H-covered Si(110), reaction GeH3SiH3(g) + H* → SiH3* + GeH4(g) (exchange with a surface group; the molecule's Si atom gives one of its own H atoms to the leaving group, and takes the surface's) at a surface Si atom, 1.25 nm² cell
functional: transition-state theory on r2SCAN+rVV10
remark: not checked against measurements
log10 of the reaction rate per free site (s⁻¹) from the gas phase at 1 Torr and 400 °C: -10.7
log10 of the reaction rate per free site (s⁻¹) from the gas phase at 1 Torr and 600 °C: -7.5
log10 of the reaction rate per free site (s⁻¹) from the gas phase at 1 Torr and 800 °C: -5.5
log10 of the reaction rate per free site (s⁻¹) from the gas phase at 1 Torr and 1000 °C: -4.1
log10 k for the surface reaction of the adsorbed reactant (k in s⁻¹, 400 °C): -1.9

nitrogen at the [1-10] tilt Σ3 (112) symmetric coincidence-site-lattice grain boundary in BCC Mo, 0.73 nm² per solute atom
functional: RPBE
remark: only its sign in r2SCAN was checked against measurements
ΔW_sep per solute atom (Rice-Wang), as-cleaved solute site, negative for embrittlement: -0.55 eV

a-In–Ga–Zn–O with cation ratio In:Ga:Zn = 1:1:2, O atom (bonded to 2 Ga and 1 Zn; 2.62 Å from the defect) at interstitial H (charge -1; as a hydroxyl; nearest metals Zn at 2.5 Å, Zn at 2.6 Å, Ga at 2.9 Å, In at 3.4 Å and Ga at 3.5 Å)
functional: r²SCAN
remark: such values missed their lab check; a learned potential made the glass; metals trap two of the electrons, and in HSE06 such forms are almost never as stable as charge +1
C_Q(¹⁷O): -4.28 MHz
EFG asymmetry parameter η: 0.52

Ga in place of one Co atom 3.0 Å below the Co/Si-terminated CoSi(100) surface
functional: BEEF-vdW on rescaled rev-vdW-DF2 geometries
remark: the same calculation in rev-vdW-DF2 missed its lab check on pure metals; the clean slab may be magnetic; metastable, as a structure with a displaced host atom lies lower
energy to replace one cobalt atom with gallium, referred to gaseous GaH3 less 3/2 H2 and to ferromagnetic solid cobalt: 0.77 eV

a free-standing (010) film of 6 cation layers cut from polar orthorhombic (Pca21) HfO2, polar axis c, with 4 H2O taken up on each face per 26 Å² cell
functional: LDA on r2SCAN+rVV10 geometries
remark: not checked against measurements; some molecules are loosely bound and turn easily; sensitive to the arrangement of H
vacuum-level difference ΔE_vac between the two sides (absolute value): 0.00 eV

pair of neutral Ag and Hg atoms in vacuum, sign convention: + for a positive Hg end, state: lowest found
functional: scalar-relativistic r2SCAN
μ at 0.9 Å separation: 1.26 D
μ at 1 Å separation: 0.05 D
μ at 1.1 Å separation: -0.56 D
μ at 1.2 Å separation: -0.37 D
μ at 1.3 Å separation: 1.03 D
μ at 1.4 Å separation: 0.18 D

amorphous Si3N4 with 4.3 NH2 and 4.3 NH per 100 Å² of surface, reaction [C5H7O2]* + Mo(cht)(CO)3 → [C5H7O2]Mo(cht)(CO)2* + CO (Mo(cht)(CO)3 = tricarbonyl(cycloheptatriene)molybdenum) at a full inhibitor layer of acetylacetone (enol) (bound by Hacac + NH2* → C5H7O2* + NH3; 3.4 per nm²), less one molecule per cell,, surface cell area 1.16 nm²
functional: rev-vdW-DF2//r2SCAN+rVV10
remark: not checked against measurements; an unconfirmed saddle; its edge-sharing tetrahedra may be unusually reactive; one patch of a glass that a learned potential made; the slab has a lower form
transition-state level, with the zero of energy at the separated reactants: 0.83 eV
surface reaction barrier starting from the adsorbed state: 1.53 eV

gaseous ReCl5
functional: r2SCAN-D4//ωB97X-D3(BJ)
remark: the singlet is spin-contaminated, so the true gap may be twice this; strong spin-orbit coupling is left out
ΔEST (singlet minus triplet): 32.7 kJ mol⁻¹

Ag migration along the Σ5 (210)[001] symmetric tilt grain boundary in fcc Cu
functional: RPBE
remark: the same calculation in r2SCAN missed its lab check
segregation energy from the energetically most favorable site in bulk copper (negative if exothermic): -0.49 eV

pristine TiN(100), surface N atom (bonded to 5 Ti, and to Hf of the adsorbate; level with the adsorbate-free surface's top heavy atom) beside the adsorbed product of the step HfCl3* → HfCl2* + Cl* (earlier: HfCl4 dissociates at its bond to Cl), surface coverage 0.86 nm⁻²
functional: RPBE ΔSCF on r2SCAN+rVV10 geometries
remark: its lab check passed, but had no case like this; the product may have lower forms
N 1s core-level binding energy relative to EF (calibrated against one experimental peak): 397.40 eV
EB(N 1s) − EB(substrate N 1s): 0.18 eV

SiMe3(OMe) adsorbed on bare Rh(111), molecular adsorption, coverage 1.01 nm⁻²
functional: vdW-DF2
remark: the same calculation in r2SCAN+rVV10 missed its lab check
ΔE_ads (negative means binding): -0.57 eV

gas-phase dissociation Ge(hmds)⁻ → Ge + hmds⁻, hmds: bis(trimethylsilyl)amido
functional: ωB97M-V//ωB97X-D3(BJ)
remark: not checked against measurements; an atom's spin-orbit lowering may be too small
ΔE of dissociation at 0 K: 1.92 eV

orthorhombic Pca2_1 ZrO2 doped with Sn on 3.12% of the cation sites, with uncompensated vacancies on 3.12% of the O sites, σ = 0, Zr31SnO62 SQS (one configuration), monodomain, direction 1 = longest axis, direction 3 = +P defined from the fluorite structure
functional: r²SCAN
remark: not checked against measurements
C44: 80 GPa
C55: 75 GPa
C66: 104 GPa

m-zirconia, Ru at the Zr position, net magnetization 1 μB (q = -3), 0 μB (q = -4), metastable geometry for q = -4
functional: DD-r2SCAN
remark: one charge is never the lowest (negative U); it has rearranged away from the named sites; such values missed their lab check
vertical optical transition energy for electron ionization at q = -4: 1.42 eV

gaseous MoO2Cl(OH)⁻, doublet, anion of: chloro(hydroxo)dioxomolybdenum
functional: ωB97X-D3(BJ)
Hirshfeld spin population on the Cl atom: 0.06
Hirshfeld spin density on the hydroxide ligand: 0.06

Ti-doped antipolar orthorhombic Pbca ZrO2 with 9.38% of the cation sites occupied by Ti, fully relaxed, single Zr29Ti3O64 SQS
functional: r²SCAN
remark: not checked against measurements
minimum pseudocubic lattice parameter: 5.013 Å
intermediate axis length of the pseudocubic unit cell: 5.074 Å
longest pseudocubic lattice parameter: 5.242 Å

reaction Ru(cymene)(chd)* + O* → Ru(cyclo[C(CH(CH3)2)CHCHC(CH2)CHCH])(chd)* + OH* on Ru(0001), chd: 1,3-cyclohexadiene, cymene: p-cymene
functional: RPBE//rev-vdW-DF2
Ea relative to separately adsorbed reactants: 1.41 eV

the reaction SiH3* → SiH2* + H* on Ru/Si-terminated CsCl-type RuSi(110)
functional: optB88-vdW//rev-vdW-DF2
remark: the same calculation in rev-vdW-DF2 missed its lab check
intrinsic activation energy of the surface step, from the adsorbed reactant: 0.64 eV

regular Zn-O bonding site near the all-amorphous interface of HfO2 on InGa3Zn2O8, 0.3 Å into the amorphous HfO2 from interface 1, total charge 0, reaction: Zn-O + H2 → Zn-H + H-O
functional: HSE06
remark: one path at one site in one model; the bonds that change differ from those named; an end point may not be fully relaxed; may include a change elsewhere in the stack; not checked against measurements
forward activation energy: 0.06 eV

gas-phase ion-pair formation e⁻ + (CH2SiH2)3 → C3H11Si3⁺ (SMILES [CH]1[SiH2]C[SiH2]C[SiH2]1) (rearranged) + H⁻ + e⁻, parent molecule: 1,3,5-trisilacyclohexane
functional: CCSD(T)//ωB97X-D3(BJ)
remark: not checked against measurements
thermodynamic threshold (T = 0 K): 9.40 eV

surface reaction SiHF2_ads → SiF2_ads + H_ads on single-crystal Ir(111)
functional: harmonic transition-state theory on optB88-vdW//rev-vdW-DF2
remark: the same calculation in rev-vdW-DF2 missed its lab check on barriers; the saddle is mainly another motion than the bond's breaking
decadic logarithm of the forward rate coefficient in s⁻¹ at 200 °C: 11.5
decadic logarithm of the forward rate coefficient in s⁻¹ at 300 °C: 11.6
decadic logarithm of the forward rate coefficient in s⁻¹ at 400 °C: 11.7
log10 of the reverse rate constant in s⁻¹ at 300 °C, per site at unit coverages: 3.7

Al-terminated CsCl-type NiAl(100) under a thin melt-quenched Si3N4 layer, layer atom density 48 per nm², sample mean (N = 2), simulation cell area 131 Å²
functional: r²SCAN
remark: not checked against measurements; a learned potential made the layer
share of surface-reflected electrons that conserve k∥: 0.33
share of reflected electrons that change band: 0.17

Pt impurity at the coincidence interface of (111)-oriented Cu and (0001)-oriented Ru, 1 solute per 0.72 nm², 13:12 surface unit cell match, twist angle 16.1°, Ru strain -2.7% and -2.7%
functional: RPBE
remark: the same calculation in r2SCAN missed its lab check; an idealized interface, with no sites tried inside the Ru; the conductor would break within itself first
Rice-Wang strengthening energy per solute atom (positive = strengthening, negative = embrittling), solute remaining on the Cu surface: -0.08 eV

the gas-phase abstraction RuOF4 + CH3 → RuOF3 + CH3F
functional: ωB97X-D3(BJ)
q_Hirshfeld(Ru) in product 1: 0.94 e
C-F distance (new bond, second product): 1.39 Å
Mayer bond order of the new C-F bond in the second product: 0.86
Hirshfeld charge at the C center of the second product: -0.01 e